Simulation summary

According to optB88-vdW, a two-dimensional structure of STeW (Pm, no. 6) (1L) has an electron band mass of 0.37 m₀.
According to PBEsol, Sr3As2 (P-3m1) has an electron band mass of 0.42 m₀.
At the SG4 level, Al2InNP2 (Imm2, no. 44) shows an electron band mass of 0.15 m₀.
At the r2SCAN+SOC level, Cu3Fr3Sb2 (R-3m, no. 166) shows an electron band mass of 0.36 m₀.
At the r2SCAN level, H6K2Mn (Fm-3m, no. 225) shows an electron band mass of 2.30 m₀.
At the vdW-DF level, a sheet of PbO (Pnma) (1 layer) (remark: doubtful) shows an electron band mass of 0.30 m₀.
According to r2SCAN, CaO9Sn4 (C2, no. 5) has an electron band mass of 0.32 m₀.
According to r2SCAN-L, a two-dimensional structure of Ga3InSe4 (P2/m, no. 10) (thickness of 2 layers) has an electron band mass of 0.17 m₀.
According to r2SCAN, Cd5OS4 (I-4m2, no. 119) has an electron band mass of 0.14 m₀.
At the PBEsol level, Ag2PbMnCl6 (R-3) shows an electron band mass of 1.42 m₀.
According to r2SCAN+rVV10, As2Co2CuO8 (P-1, no. 2) has an electron band mass of 2.67 m₀.
At the r2SCAN level, AlCdSbSe (R3m, no. 160) shows an electron band mass of 0.12 m₀.
At the PBEsol level, Cs2I3Rb (Immm, no. 71) shows an electron band mass of 0.33 m₀.
At the GLLB-SC level, BGa2P3 (P3m1, no. 156) (remark: doubtful) shows an electron band mass of 0.25 m₀.
According to HISS, Br2CaClIn (Cmcm, no. 63) has an electron band mass of 1.43 m₀.
At the r2SCAN level, Al3As2Sb (P6_3mc, no. 186) (remark: doubtful) shows an electron band mass of 0.36 m₀.
According to r2SCAN+D3(BJ), Mo4S4Se6W (Cm, no. 8) (remark: doubtful) has an electron band mass of 0.66 m₀.
According to SCAN+rVV10, a sheet of Ca2HgI4 (R-3m) (2 layers) has an electron band mass of 0.58 m₀.
According to HSE06, FrK2NbO4 (I-42m, no. 121) has an electron band mass of 0.52 m₀.
At the HSE06 level, a two-dimensional structure of MnO6Pd2 (P-31m, no. 162) (thickness of 2 layers) shows an electron band mass of 0.83 m₀.
According to rVV10, a two-dimensional structure of C3NH5Br (P-1, no. 2) (thickness of 2 layers) (remark: doubtful) has an electron band mass of 2.87 m₀.
According to PBEsol, O5Sr2W (C2, no. 5) has an electron band mass of 2.71 m₀.
According to mBJ, AcBa2I2LaO4 (Amm2, no. 38) (remark: doubtful) has an electron band mass of 1.67 m₀.
At the LDA level, AlAs2Ga3In2P4 (C2, no. 5) shows an electron band mass of 0.06 m₀.
At the HSE06+D3 level, a two-dimensional structure of H2O6P2Zr (P-3, no. 147) (1L) shows an electron band mass of 0.86 m₀.
At the PBEsol level, Ti5SiO12 (P1) shows an electron band mass of 1.71 m₀.
At the AM05 level, CaMo2O8Pb (I-4, no. 82) shows an electron band mass of 2.00 m₀.
According to LDA+SOC, BrRhTe (P3m1, no. 156) has an electron band mass of 0.65 m₀.
At the WC level, Pb4Cd2TeSSe4 (C2) (remark: doubtful: the gap is so narrow that the bands may be inverted) shows an electron band mass of 0.17 m₀.
At the r2SCAN level, zinc metastannate (ZnSnO3) (C2, no. 5) shows an electron band mass of 0.26 m₀.
At the r2SCAN+D4 level, MgHgZn2S4 (Cm) shows an electron band mass of 0.19 m₀.
At the rVV10 level, a two-dimensional structure of Br6Cu2Te (R-3, no. 148) (1L) shows an electron band mass of 0.34 m₀.